Simulation summary

the gas-phase ligand exchange Ta(CH3)3Cl2 + SiCl(CH3)3 → Ta(CH3)2Cl3 + Si(CH3)4 was studied in CCSD(T)//ωB97X-D3(BJ) (remark: not checked against measurements), where its reaction enthalpy at 298 K equals -42.9 kJ/mol. missing O atom with H added, near the boundary of amorphous HfO2 on amorphous SiO2 (1.5 Å into the a-SiO2 from interface 1) was studied in HSE (remark: one site in one model), where its net spin moment (charge state +1) equals 0.00 μB, its length of the H atom's shortest bond, to Si (charge state +1) equals 1.495 Å and its intrinsic atomic orbital (IAO) charge of the H atom (charge state +1) equals -0.18 e. Within RPBE at r2SCAN's lattice, O on N's site next to Sc on Al's site in wurtzite AlN (P63mc) (charge -1, Cs symmetry, atom: the defect's O, with 3 Al and 1 Sc as neighbours) is found to have a single-atom (Einstein) wavenumber (stiffest axis, with all other atoms held) of 706 cm-1. Nickel incorporated on the silicon sublattice (Ni_Si) in zinc-blende Si0.5Ge0.5 (an ordered alloy, charge +1, spin 1/2, about C3v symmetry, nucleus: Si with 4 Ge at 2.40 to 2.41 Å, 3.91 Å from the atom with the most spin, mean of 3 alike) was studied in r2SCAN on HSE06 geometries (remark: sensitive to the k-mesh; rough, as it's sensitive to the k-mesh; the isotropic part lacks core polarization), where its isotropic ²⁹Si hyperfine coupling a equals -7.94 MHz and its axial ²⁹Si hyperfine coupling b (A∥ = a + 2b) equals -1.86 MHz. the Fe_W+O_Se complex, two substituents on neighbouring sites, in isolated free-standing monolayer 2H-WSe2 was studied in HSE (remark: such sites, shapes and spins missed their lab check), where its distance from the Fe atom to its nearest neighbour, O (charge +1) equals 2.17 Å, its Bader charge of the Fe atom (charge +1) equals 0.96 e, its distance from the O atom to its nearest neighbour, W (charge +1) equals 2.00 Å, its Bader charge of the O atom (charge +1) equals -1.16 e, its distance from the Fe atom to its nearest neighbour, O (charge 0) equals 2.12 Å and its Bader charge of the Fe atom (charge 0) equals 1.11 e. the SiH3Cl adsorbate on a tetragonal WSi2(112) slab with Si termination and a pre-existing F adlayer of 12.1 atoms nm⁻² (A = 1.24 nm²) was studied in rev-vdW-DF2 (remark: the surface itself rearranges; an adsorbed state may be short-lived; the layer has a lower arrangement that the search missed; the search may have missed a lower arrangement of the layer; may include a further rebuilding of the surface), where its net Bader charge on the adsorbate equals 0.04 e, its work function change on adsorption equals -0.32 eV and its highest harmonic wavenumber of the adsorbate equals 2212 cm-1. Within LAK on r2SCAN geometries, an O atom (bonded to 3 Ga; 3.33 Å from the defect) at interstitial H (charge -1; as a hydroxyl; nearest metals Ga at 2.4 Å, Ga at 2.5 Å, Ga at 2.5 Å, Ga at 2.6 Å and Zn at 2.6 Å) in amorphous Ga-Zn oxide (Ga:Zn = 5:1) (remark: such values missed their lab check; a learned potential made the glass; metals trap two of the electrons; includes a lasting rearrangement of the glass) is found to have a quadrupole coupling C_Q of ¹⁷O of 4.78 MHz. Within HSE06 on r2SCAN geometries, c-BN:Be (F-43m) with Be_B on 3.12% of B sites, 2.7×10²¹ cm⁻³ (neutral dopants in a periodic supercell, undoped r2SCAN lattice parameters, without SOC) (remark: this method missed its lab check) is found to have an optical effective mass of the holes of 0.722 m_e and a unscreened plasma energy of 2.25 eV. MoBr4* + SiH3* → MoBr3* + SiH3Br* on Mo/Si-terminated t-MoSi2(110) was studied in RPBE//rev-vdW-DF2 (remark: this method puts whole depositions too far uphill), where its reaction energy (each species adsorbed separately) equals 0.36 eV. Intact adsorbed ZrCp(NMe2)3 on F–Si(100)(2×1) with one Si–F bond per dimer atom (adsorbate coverage of 0.85 per nm²) was studied in r2SCAN on r2SCAN+rVV10 geometries (remark: at best metastable, as a reacted form is lower), where its shift of the vacuum level by the adsorbate (relative to the adsorbate-free surface) equals -1.63 eV. Cadmium incorporated on the nitrogen sublattice (Cd_N) in divanadium nitride (P-31m) (lowest-energy inequivalent site) was studied in r²SCAN, where its Bader charge of Cd equals -0.92 e, its magnetic moment of Cd equals 0 μB, its relaxation volume equals 16.8 Å³ and its shortest Cd-V distance equals 2.32 Å. Scandium incorporated on the hafnium sublattice adjacent to carbon incorporated on the oxygen sublattice (Sc_Hf–C_O) in ferroelectric orthorhombic hafnium(IV) oxide (ground-state structure at each charge state q) was studied in r²SCAN (remark: not checked against measurements), where its relaxation volume (charge -1, Fermi level at the valence band top) equals 7.1 Å³, its relaxation volume (charge -1, Fermi level at the conduction band bottom) equals 5.3 Å³, its slope of the formation energy with tensile biaxial strain in the (001) plane (charge -1, Fermi level at the valence band top) equals -71 meV/% and its slope of the formation energy with tensile strain under uniaxial stress along [100] (charge -1, Fermi level at the valence band top) equals 77 meV/%. Within rev-vdW-DF2//r2SCAN+rVV10, the etch step (*N)2(*NH)SiF + CH3F(g) → (*N)2SiF2 + *NH(CH3) (CH3F breaking the Si-N back bond (to *NH)) on β-Si3N4(0001) with a mixed termination of 6.0 NH and 6.0 F per nm² (in-plane cell area of 1.50 nm²) (remark: not checked against measurements; the path runs on past a lower adduct) is found to have a reaction energy (from the separated reactants to the product) of 2.00 eV. Within r2SCAN+rVV10, tetragonal ZrO2 (P42/nmc) with anion-sublattice substitution of 3.12% N and 3.12% F (supercell of Zr32O60N2F2, σ_ij = 0 for all components) (remark: not checked against measurements) is found to have a calculated band gap (counting any defect levels) of 4.12 eV. Within GGA-PBEsol, monoclinic (P21/c) ZrO2 with Al on 12.5% of the cation sites and compensating vacancies on 3.12% of the O sites (clamped to the polar phase's (001) plane at +2% biaxial strain, in its own lowest orientation, one quasi-random Zr28Al4O62 cell) (remark: not checked against measurements) is found to have a shortest edge of the pseudocubic cell of 5.076 Å, a middle edge of the pseudocubic cell of 5.109 Å and a longest edge of the pseudocubic cell of 5.366 Å. Within r²SCAN, an O atom (bonded to 2 Ga and 2 Zn; 3.25 Å from the defect) at an O vacancy holding one H (charge -1; as H on metal; the missing O was bonded to 2 Ga and 2 Zn; nearest metals Ga at 1.8 Å, Zn at 2.2 Å, Ga at 2.4 Å, Zn at 3.3 Å and Ga at 3.6 Å) in amorphous In-Ga-Zn-O (In:Ga:Zn = 1:3:2) (remark: not checked against measurements; a learned potential made the glass; metals trap two of the electrons, and in HSE06 such forms are almost never as stable as charge +1; without the cell's charged background, about 0.2 eV higher per unit of positive charge; with the core hole its sign may differ) is found to have an initial-state O 1s binding-energy shift (relative to its element's mean in the defect-free film) of 0.28 eV and an initial-state O 1s binding-energy shift (relative to the same atom without the defect) of -0.13 eV. Within r2SCAN+rVV10//rev-vdW-DF2, SiH2I2* → SiH2I* + I* on Co/Si-terminated CoSi(100) with 5.1 I per nm² already adsorbed (A = 1.17 nm²) (remark: not checked against measurements; it may split as it lands; the layer rearranges into a higher form than its reference, and a lower one may exist; the search may have missed a lower arrangement of the layer; the slab's lower magnetic state isn't used) is found to have a reaction energy (each species adsorbed separately) of 0.78 eV. Copper incorporated on the tin sublattice (Cu_Sn) in rutile tin(IV) oxide (q = -1, 2 unpaired e⁻, directional avg., excl. free-carrier scattering) was studied in PBEsol (partly with r2SCAN force constants) + T-matrix and Boltzmann transport (remark: the same calculation in r2SCAN missed its lab check on dopants that give free carriers; the defect's scattering is probably a little low; leaves out scattering by the defect's spin or reorientation), where its threshold defect concentration (lowering the lattice thermal conductivity at 300 K by 10%) equals 5.8e+19 cm⁻³ and its threshold defect concentration (lowering the lattice thermal conductivity at 300 K by 50%) equals 9.2e+20 cm⁻³. Si2Cl6(ads) → 2 SiCl3(ads) on CoSi2(111) (Si-terminated) with a preadsorbed Si coverage of 16.1 nm⁻² (A = 1.12 nm²) was studied in RPBE//rev-vdW-DF2 (remark: a lower path, on which other bonds change too, may exist; only an estimate, as no saddle converged; the reactant is unbound in this method, so this means little), where its activation barrier from the adsorbed reactant equals 1.83 eV. Within r²SCAN, a Zn atom (bonded to 4 O; 3.96 Å from the defect) at an O vacancy (charge +2; the missing O was bonded to 1 Ga and 3 Zn; nearest metals Ga at 2.1 Å, Zn at 2.3 Å, Zn at 2.4 Å, Zn at 2.5 Å and Zn at 3.2 Å) in a-Ga-Zn-O (cation ratio Ga:Zn = 1:2) (remark: such values missed their lab check; a learned potential made the glass) is found to have a quadrupole coupling C_Q of ⁶⁷Zn of -12.6 MHz and a field-gradient asymmetry η of 0.13. C–H bond scission in adsorbed ethylcyclopentadienyl to give cyclo[C(CH2CH2)CHCHCHCH]* + H* on Ir(100) was studied in r2SCAN+rVV10//rev-vdW-DF2 (remark: the same calculation in rev-vdW-DF2 missed its lab check), where its activation barrier from the adsorbed reactant equals 0.37 eV. NH2 adsorbed at the bare (001) face of monoclinic WO3 (undissociated, 0.92 molecules/nm²) was studied in r2SCAN+rVV10, where its shortest bond from adsorbate N to surface W equals 2.29 Å, its shortest hydrogen bond (N-H···O, from the adsorbate's H to the acceptor) equals 2.12 Å and its largest change in N-H bond length on adsorption equals -0.006 Å. Within transition-state theory on r2SCAN+rVV10, one He atom in borosilicate glass (BSG) with 4 B atoms per 15 Si atoms (Si30B8O72 cell) (at one cell's bottleneck, in a ring of 6 Si, 2 B and 8 O atoms, centred 2.07 Å from the nearest atom of the undisturbed glass, closest contact He to O 2.26 Å) (remark: not checked against measurements; the glass is a bond-switching model; uncertain by an order of magnitude or more; a real film may be far more permeable) is found to have a log10 of the permeability in mol/(m s Pa) (that cell's, dilute gas, 25 °C) of -18.0, a log10 of the permeability in mol/(m s Pa) (that cell's, dilute gas, 200 °C) of -16.2, a log10 of the permeability in mol/(m s Pa) (that cell's, dilute gas, 400 °C) of -15.2 and a log10 of the permeability in mol/(m s Pa) (that cell's, dilute gas, 900 °C) of -14.2. Within r2SCAN with a full core hole, an O atom (of a hydroxyl; neighbours Ga at 1.94 Å (which has 5 O), Ga at 1.95 Å (5 O); H at 0.969 Å; 0.97 Å from the defect) at interstitial H (charge +1; as a hydroxyl; nearest metals Ga at 2.5 Å, Ga at 2.6 Å, Ga at 2.6 Å, Ga at 3.1 Å and Ga at 3.2 Å) in amorphous In-Ga-Zn-O (In:Ga:Zn = 1:4:1) (broadened by 1 eV, energy scale aligned to the experimental peak of ZnO) (remark: such values missed their lab check; a learned potential made the glass) is found to have an onset of the O K-edge absorption (where the cross-section reaches 0.25 Mb) of 533.69 eV, a centroid of the O K-edge absorption (over 528 to 548 eV) of 540.03 eV, a peak energy of the O K-edge absorption (1st of 3 peaks) of 536.2 eV, a peak energy of the O K-edge absorption (2nd of 3 peaks) of 540.9 eV and a peak energy of the O K-edge absorption (3rd of 3 peaks) of 544.1 eV. Within r²SCAN, an O atom (bonded to 2 In and 2 Ga; to 2 In and 1 Ga without the defect; 3.97 Å from the defect) at an O vacancy holding one H (charge -1; as H on metal; the missing O was bonded to 1 In and 2 Ga; nearest metals Ga at 1.7 Å, In at 2.0 Å, Ga at 3.0 Å, Ga at 3.5 Å and Ga at 3.5 Å) in a-In-Ga-O (cation ratio In:Ga = 1:1) (remark: such values missed their lab check; a learned potential made the glass; it may ionize in a larger cell; metals trap two of the electrons, and in HSE06 such forms are almost never as stable as charge +1; includes a lasting rearrangement of the glass) is found to have a quadrupole coupling C_Q of ¹⁷O of 2.18 MHz and a field-gradient asymmetry η of 0.11. Within HSE, sulfur incorporated on the oxygen sublattice (S_O) in bixbyite lanthanum sesquioxide (μ_i = μ_i(pure element) for every species) (remark: not checked against measurements) is found to have a formation energy with Fermi level in mid gap of 2.85 eV, a most stable charge with Fermi level in mid gap of 0.00 e, a formation energy with Fermi level at valence band top (charge +2) of -0.72 eV, a formation energy with Fermi level at valence band top (charge 0) of 2.85 eV and a formation energy with Fermi level at valence band top (charge -1) of 7.39 eV. the reaction cyclo[C(CH2CH3)CH2CH2CHCH]* → EtCpH* + H* on Al-terminated Ni2Al3(10-11) (EtCpH: 1-ethylcyclopentadiene) was studied in RPBE//rev-vdW-DF2 (remark: not checked against measurements), where its reaction energy (each species adsorbed separately) equals 0.03 eV. bare rutile GeO2(110) with atomic N adsorbed (0.93 adsorbates per nm²) was studied in r2SCAN+rVV10, where its shortest bond from adsorbate N to surface Ge equals 2.01 Å and its shortest bond from adsorbate N to surface O equals 1.43 Å. An interstitial hydrogen atom adjacent to boron incorporated on the magnesium sublattice (H_i–B_Mg) in magnesium monoxide (charge +1, spin 1/2, about Cs symmetry, nucleus: O with 5 Mg at 1.99 to 2.07 Å, 2.79 Å from the atom with the most spin, mean of 2 alike) was studied in HSE (remark: this charge is never the stable one), where its net p spin on the atom (in its PAW sphere) equals 0.019 electrons. Within LAK on r2SCAN geometries, a Zn atom (bonded to 4 O at 1.87 to 2.19 Å) in a-In-Zn-O (cation ratio In:Zn = 2:1) (sample 3, generated by quenching, no defect introduced) (remark: such values missed their lab check; a learned potential made the glass) is found to have a quadrupole coupling C_Q of ⁶⁷Zn of 35.6 MHz. Rh on Zn's site in MgZnSe2 (P-4m2) (an ordered alloy) was studied in r2SCAN+rVV10, where its distance from the Rh atom to its nearest neighbour, Se (charge +2) equals 2.39 Å, its displacement of the Rh atom from the lattice site (charge +2) equals 0.13 Å, its distance from the Rh atom to its nearest neighbour, Se (charge +1) equals 2.45 Å, its displacement of the Rh atom from the lattice site (charge +1) equals 0.02 Å, its distance from the Rh atom to its nearest neighbour, Se (charge 0) equals 2.52 Å and its displacement of the Rh atom from the lattice site (charge 0) equals 0.01 Å. Within r2SCAN+rVV10, a shorted capacitor of wurtzite Ga0.67Sc0.33N (0001) between Rh(111) electrodes (8 cation planes thick, ordered alloy with zigzag chains of the rarer cation, fcc Rh strained to fit the film, abrupt single-domain model) (remark: the same calculation in HSE06 missed its lab check) is found to have an electron barrier (interface that the polarization points away from) of 1.89 eV, an electron barrier (interface that the polarization points toward) of 2.18 eV, a hole barrier (interface that the polarization points away from) of 1.60 eV and a hole barrier (interface that the polarization points toward) of 1.32 eV.